crystal, case, method, remark, vertical level above valence band of Si0.75Ge0.25 (charge -1 to -2) [eV], relaxation energy after the vertical transition (charge -1 to -2) [eV], vertical level above valence band of Si0.75Ge0.25 (charge -2 to -1) [eV], relaxation energy after the vertical transition (charge -2 to -1) [eV], mass-weighted displacement ΔQ between the charge states (-1/-2) [amu^½ Å]
a Si vacancy near the interface of SiO2 on Si0.75Ge0.25(110) strained to Si, "6.5 Å into the Si0.75Ge0.25 from interface 2, at a site bonded to 2 Ge + 2 Si", HSE, one site in one model; one charge is only metastable; a nearby site is lower; a lower state of another sort isn't counted; this method missed its lab check, 1.10, 0.17, 0.72, 0.21, 4.1